| Formula | Symmetry | System | Method | Remark | Result |
|---|---|---|---|---|---|
| tetragonal Tl₂SbBi | P4̄m2, tetragonal | on the lattice of In2SbBi | LDA | - | mean distance to the nearest neighbour 2.820 Å; mean distance from the Tl site to its 4 nearest neighbours 2.834 Å |
| monoclinic GaAl₂P₃ | Cm, monoclinic | +4.5% uniaxial strain along [001], other dimensions held | PBE | - | mean distance to the nearest neighbour 2.403 Å; shortest distance from Ga to its first shell of neighbours 2.406 Å; longest distance from Ga to its first shell of neighbours 2.476 Å |
| AuCl | P42/ncm | - | r2SCAN+D3(BJ) | doubtful | mean distance to the nearest neighbour 2.327 Å; mean distance from the Cl site to its 2 nearest neighbours 2.327 Å |
| hexagonal Co₅Cu | P6̄2m, hexagonal | +3.6% uniaxial strain along [1-100], other dimensions held | PBEsol | - | mean distance to the nearest neighbour 2.463 Å; shortest distance from Cu to its first shell of neighbours 2.477 Å; longest distance from Cu to its first shell of neighbours 2.548 Å |
| V3Ti3Al2C4 | P3m1 | +0.75% shear strain between [0001] and [1-100] | PBE | - | mean distance to the nearest neighbour 2.179 Å; shortest distance from Al to its first shell of neighbours 2.744 Å; longest distance from Al to its first shell of neighbours 3.008 Å |
| orthorhombic InAu₃O₂ | Pmma, orthorhombic | +2.25% uniaxial strain along [001], other dimensions held | r²SCAN | - | mean distance to the nearest neighbour 2.106 Å; shortest distance from In to its first shell of neighbours 2.421 Å; longest distance from In to its first shell of neighbours 2.421 Å |
| rhombohedral lead(II) titanate | R3m, rhombohedral | on the lattice of BaTiO3 | PBE | - | mean distance to the nearest neighbour 1.990 Å; mean distance from the Pb site to its 12 nearest neighbours 2.911 Å |
| WMoO6 | Pmm2 | +2% biaxial strain in the (010) plane, other dimensions held | PBEsol | - | mean distance to the nearest neighbour 1.827 Å; shortest distance from Mo to its first shell of neighbours 1.716 Å; longest distance from Mo to its first shell of neighbours 1.935 Å |
| monoclinic CdPb₃TeSe₃ | Cm, monoclinic | on the lattice of Pb3GeTeSe3 | PBE | - | mean distance to the nearest neighbour 2.895 Å; mean distance from the Cd site to its 3 nearest neighbours 2.785 Å |
| WMoS₂Te₂ | - | sheet, +2% biaxial strain in its plane | PBE | - | mean distance to the nearest neighbour 2.543 Å; height between the outermost atoms 3.784 Å; shortest distance from W to its first shell of neighbours 2.393 Å; longest distance from W to its first shell of neighbours 2.870 Å |
| monoclinic ditantalum pentoxide | C2/m, monoclinic | +2% biaxial strain in the (100) plane, other dimensions held | PBE | - | mean distance to the nearest neighbour 1.900 Å; shortest distance from O to its first shell of neighbours 1.871 Å; longest distance from O to its first shell of neighbours 2.090 Å |
| rhombohedral ScInO₃ | R3c, rhombohedral | +2.4% biaxial strain in the (0001) plane, other dimensions held | PBEsol | - | mean distance to the nearest neighbour 2.113 Å; shortest distance from Sc to its first shell of neighbours 2.100 Å; longest distance from Sc to its first shell of neighbours 2.218 Å |
| TlGaSSe | - | sheet | LDA | - | mean distance to the nearest neighbour 2.492 Å; height between the outermost atoms 5.030 Å; lattice constant a 3.764 Å; mean distance from the Tl site to its 4 nearest neighbours 2.611 Å |
| PdNb2Te6 | - | sheet, +0.75% biaxial strain in its plane | r²SCAN | - | mean distance to the nearest neighbour 2.727 Å; height between the outermost atoms 4.208 Å; shortest distance from Nb to its first shell of neighbours 2.826 Å; longest distance from Nb to its first shell of neighbours 2.967 Å |
| trigonal CdHgSeTe | P3m1, trigonal | -1.5% uniaxial strain along [0001], other dimensions held | PBEsol | - | mean distance to the nearest neighbour 2.686 Å; shortest distance from Hg to its first shell of neighbours 2.650 Å; longest distance from Hg to its first shell of neighbours 2.769 Å |
| LaScSi2O7 | C2 | -3% biaxial strain in the (001) plane, other dimensions held | PBE | - | mean distance to the nearest neighbour 1.726 Å; shortest distance from Sc to its first shell of neighbours 2.037 Å; longest distance from Sc to its first shell of neighbours 2.170 Å |
| cubic Mg₂CdPb | F4̄3m, cubic | on the lattice of Li2CdPb | r²SCAN | - | mean distance to the nearest neighbour 2.991 Å; mean distance from the Mg site to its 8 nearest neighbours 2.991 Å |
| hexagonal ordered In₀.₂₅Ga₀.₇₅N | P6₃mc, hexagonal | +3.38% shear strain between [1-100] and [0001] | r²SCAN | - | mean distance to the nearest neighbour 1.971 Å; shortest distance from In to its first shell of neighbours 2.120 Å; longest distance from In to its first shell of neighbours 2.168 Å |
| cubic strontium titanium trioxide | Pm3̄m, cubic | on the lattice of SrFeO3 | PBEsol | - | mean distance to the nearest neighbour 2.055 Å; mean distance from the Ti site to its 6 nearest neighbours 1.898 Å |
| tetragonal Sr₂TiSnO₆ | I4/m, tetragonal | +1% biaxial strain in the (001) plane, other dimensions held | PBEsol | - | mean distance to the nearest neighbour 2.104 Å; shortest distance from O to its first shell of neighbours 1.956 Å; longest distance from O to its first shell of neighbours 2.069 Å |
| In2PBr | - | sheet, +2.4% biaxial strain in its plane | PBEsol | - | mean distance to the nearest neighbour 2.660 Å; height between the outermost atoms 9.274 Å; shortest distance from P to its first shell of neighbours 2.566 Å; longest distance from P to its first shell of neighbours 2.880 Å |
| orthorhombic ordered Zr₀.₅Ti₀.₅O₂ | P2₁2₁2, orthorhombic | -1.5% biaxial strain in the (010) plane, other dimensions held | PBE | - | mean distance to the nearest neighbour 1.954 Å; shortest distance from Zr to its first shell of neighbours 2.020 Å; longest distance from Zr to its first shell of neighbours 2.204 Å |
| monoclinic CdPbO₂ | P2₁/m, monoclinic | on the lattice of CdSnO2 | PBE+D3(BJ) | - | mean distance to the nearest neighbour 2.195 Å; mean distance from the Pb site to its 4 nearest neighbours 2.289 Å |
| trigonal CdZnSSe | P3m1, trigonal | on the lattice of HgZnSSe | PBEsol | - | mean distance to the nearest neighbour 2.453 Å; mean distance from the Cd site to its 4 nearest neighbours 2.572 Å |
| hexagonal CdZn₂O₃ | P6₃mc, hexagonal | on the lattice of MgZn2O3 | PBE | - | mean distance to the nearest neighbour 1.959 Å; mean distance from the Cd site to its 4 nearest neighbours 2.119 Å |
| tetragonal TaW₂Nb₂ | I4/mmm, tetragonal | on the lattice of TaW2Mo2 | PBE | - | mean distance to the nearest neighbour 2.752 Å; mean distance from the Nb site to its 8 nearest neighbours 2.781 Å |
| Ba2ZrSnO6 | P4/mmm | +3% uniaxial strain along [001], other dimensions held | PBEsol | - | mean distance to the nearest neighbour 2.261 Å; shortest distance from Zr to its first shell of neighbours 2.083 Å; longest distance from Zr to its first shell of neighbours 2.144 Å |
| trigonal HfMo₂CN₂ | P3̄m1, trigonal | on the lattice of HfNb2CN2 | PBEsol | - | mean distance to the nearest neighbour 2.215 Å; mean distance from the Mo site to its 6 nearest neighbours 2.225 Å |
| germanium(II) sulfide | - | sheet | PBE | - | mean distance to the nearest neighbour 2.423 Å; height between the outermost atoms 2.566 Å; lattice constant a 3.641 Å; mean distance from the Ge site to its 3 nearest neighbours 2.450 Å |
| tetragonal Zr₃Si | P4₂/n, tetragonal | on the lattice of Ta3Si | r²SCAN | - | mean distance to the nearest neighbour 2.592 Å; mean distance from the Zr site to its first shell of neighbours 2.964 Å |
| trigonal lithium strontium orthosilicate | P3₁21, trigonal | +1.12% shear strain between [11-20] and [1-100] | PBEsol | - | mean distance to the nearest neighbour 1.833 Å; shortest distance from O to its first shell of neighbours 1.648 Å; longest distance from O to its first shell of neighbours 1.656 Å |
| tetragonal Fe₂CoNi | P4/mmm, tetragonal | +1% biaxial strain in the (100) plane, other dimensions held | PBEsol | - | mean distance to the nearest neighbour 2.442 Å; shortest distance from Co to its first shell of neighbours 2.440 Å; longest distance from Co to its first shell of neighbours 2.904 Å |